DFT results

We ran r²SCAN+rVV10 on the reaction O-SiH2(NHtBu)* + N2O → O-SiH(NHtBu)(OH)* + N2 (oxidant's insertion; following O-H* + SiH2(NHtBu)2 → O-SiH2(NHtBu)* + tBuNH2; the grafted Si is bonded to one O of the surface) on α-cristobalite SiO2(101) with 4.9 single silanols per nm² (1.63 nm² cell) and found that its zero-point correction to the activation barrier (from the adsorbed state) is -0.12 eV, its zero-point correction to the transition-state energy (relative to the separated reactants) is -0.09 eV, its zero-point correction to the adsorption energy before reaction is 0.03 eV and its zero-point correction to the reaction energy (from the separated reactants to the separated products) is 0.04 eV.

When one N2 molecule in amorphous-phase Hf2Si2O5N2 (at one cell's bottleneck, in a ring of 1 Hf, 5 Si, 4 N and 2 O atoms, centred 2.15 Å from the nearest atom of the undisturbed glass, closest contact N to O 2.32 Å) is calculated with transition-state theory on r²SCAN+rVV10 (remark: not checked against measurements; a learned potential made the glass; for the intact gas, which may also react with the glass; uncertain by an order of magnitude or more; a real film may be far more permeable), the log10 of the permeability in mol/(m s Pa) (that cell's, dilute gas, 25 °C) is -59.1, the log10 of the permeability in mol/(m s Pa) (that cell's, dilute gas, 200 °C) is -43.1, the log10 of the permeability in mol/(m s Pa) (that cell's, dilute gas, 400 °C) is -34.9 and the log10 of the permeability in mol/(m s Pa) (that cell's, dilute gas, 900 °C) is -26.5.

When the band of the Mo-Cl stretch of Cl bonded to Mo (mixed with the torsion of OH bonded to Si; skeletal bend at Mo bonded to Cl and three O; one mode per cell) at the reacting site after the step O-H* + MoO2Cl2 → O-MoO2Cl* + HCl on Si(111)–OH at 100% coverage of the Si atop sites (A_cell = 1.2 nm²) is calculated with r²SCAN+rVV10 (remark: an idealized termination; the product may have lower forms), the harmonic wavenumber is 457 cm-1 and the harmonic wavenumber with D in place of H is 452 cm-1.

When the reaction CH3* → CH2* + H* (decomposition of an adsorbed fragment; the group's H moves to a surface C atom that is bonded to its site) at two bonded surface atoms (C-CH3 and bare C) on diamond(110) otherwise covered with H (lateral cell size 1.07 nm²) is calculated with r²SCAN+rVV10 (remark: charges from the smooth valence density), the Bader charge of the reacting H atom at the transition state is 0.06 e.

We ran HSE06-D3(BJ) on r²SCAN+rVV10 geometries on a parallel bilayer of CdI2-type ZnCl2 on PtS2 midway between AbC AbC and AbC BcA stacking (sites lettered from the bottom, anions in capitals, strained to a common lattice) (remark: not checked against measurements) and found that its electrostatic potential step (vacuum above minus below) is 108.6 mV.

When GaN in F-43m (pure shear stress on the (111) plane in the [1-10] direction) is calculated with DFT (PBEsol) (remark: the same calculation in r2SCAN missed its lab check), the ideal shear strength (first peak of the true stress) is 16.6 GPa.

When the reaction Ru(EtCp)2* + H* → Ru(EtCp)* + EtCpH* on Al/Ru-terminated RuAl(110) (EtCpH: 1-ethylcyclopentadiene) is calculated with r²SCAN+rVV10//rev-vdW-DF2 (remark: this method puts whole depositions too far uphill; the slab's lower magnetic state isn't used), the reaction energy (each species adsorbed separately) is -1.43 eV.

We ran ωB97X-D3(BJ) on the gas-phase oxidative addition Rh(EtCp)(CO) + H2S → RhH(EtCp)(SH)(CO) and found that its Hirshfeld charge on the Rh in the first reactant is 0.21 e, its S-H distance (reacting bond in the second reactant) is 1.34 Å, its S-H Mayer bond order (reacting bond in the second reactant) is 0.99 and its Hirshfeld charge on the S in the second reactant is -0.13 e.

When the point defect Cd(i) in ZrSi2 in Cmcm is calculated with optB86b-vdW on r²SCAN geometries (remark: not checked against measurements; it pushes an atom of Si off its site), the solution energy (against bulk Cd) is 3.83 eV.

When a single Ir adatom on Al(111) under 3% of biaxial compression is calculated with DFT (PBEsol) (remark: not checked against measurements), the hopping diffusion barrier in the easiest direction is 0.201 eV and the barrier for exchange with a surface atom is 0.521 eV.

When NbN in Fm-3m (under a constant hydrostatic pressure of 8 GPa, in shear on (110) along [1-10], other stresses relaxed, stress and strain counted from the hydrostatic state) is calculated with DFT (PBEsol) (remark: not checked against measurements; in r2SCAN the structure is unstable, or nearly so, even before it's strained; earlier instabilities weren't tested), the ideal shear strength (first peak of the true stress) is 32.2 GPa and the engineering shear strain at the peak stress is 17.5 %.

When the bond-breaking step (CH3)2NNH2* → N(CH3)2* + NH2* on Ir(111) with a pre-adsorbed (EtCp) layer of 1.9 nm⁻² (lateral cell area: 1.61 nm²) is calculated with optB88-vdW//rev-vdW-DF2 (remark: the same calculation in rev-vdW-DF2 missed its lab check on clean surfaces' barriers; the clean surface's cell may differ in width), the energy of the transition state less that on the clean surface, both relative to the gas is 0.54 eV.

When the point defect Ga(Sn) in tetragonal rutile SnO2 (μ_tot(q = 0) = 1 μB, μ_tot(q = -1) = 0 μB) is calculated with HISS (remark: such values missed their lab check), the relaxation energy (charge 0, from the geometry of charge -1) is 1.39 eV, the Huang Rhys factor (charge 0, from the geometry of charge -1) is 43, the effective phonon energy (charge 0, along the 0/-1 configuration coordinate) is 28 meV, the relaxation energy (charge -1, from the geometry of charge 0) is 1.45 eV, the Huang Rhys factor (charge -1, from the geometry of charge 0) is 42 and the effective phonon energy (charge -1, along the 0/-1 configuration coordinate) is 31 meV.

When the Sn(Hf)-W(Hf) associate in monoclinic HfO2 in P21/c (ground-state configuration in each charge state) is calculated with DD-r²SCAN (remark: not checked against measurements), the relaxation volume (charge +2, Fermi level at the valence band top) is -4.8 Å³, the relaxation volume (charge +2, Fermi level at the conduction band bottom) is -2.3 Å³, the slope of the formation energy with tensile biaxial strain in the (001) plane (charge +2, Fermi level at the valence band top) is 214 meV/% and the slope of the formation energy with tensile strain under uniaxial stress along [100] (charge +2, Fermi level at the valence band top) is 115 meV/%.

We ran LC-ωPBE-D3(BJ)/SMD//B3LYP-D4 on the cleavage of the Ga–O bond in the Ga(OH)2(H2O)–OSn(OH)3 cluster (a model of In, Ga, Zn or Sn oxide, e.g. IGZO or ITO) by aqueous HF (3 extra explicit H2O, [etchant] = 1 M, incoming ligand coordinates to the metal first) (remark: this method missed its lab check; the metal has fewer neighbors than in many solids, so may react far more easily than its film; the metal may hold too few waters; ωB97M-V's barriers on metals are below measured ones; forms with a further bridge, which can be much lower, were left out) and found that its Gibbs energy barrier at 25 °C (largest rise from the reactants or any minimum reached first) is 30.6 kJ/mol and its log10 of the Eyring rate per bond in s⁻¹ (25 °C, 1 mol/L of etchant) is 7.4.

When the recoil ejection of SiHO2 from the surface of Si0.5Ge0.5(100)-(2×1) with one H on each dimer atom, then O added at 6.5 per nm² (kick along the outward normal to the group SiHO2 as a whole with ligands that it shared with its neighbours, which has 1 Si-O, 1 O-Ge and 1 O-Si bonds to the surface and whose Si lies 1.21 Å below the highest atom, 1.22 nm² cell at 0 K) is calculated with HSE06 on r²SCAN geometries (remark: not checked against measurements), the frozen-atom removal energy (to take neutral SiHO2 far away with every atom frozen) is 12.50 eV.